Computed values

[dielectric-dependent PBE0] interface between a-Si₀.₈Sr₀.₂O₁.₈ and SiGe (remark: a learned potential made the glass; this method failed its lab check): calculated insulator band gap = 8.194 eV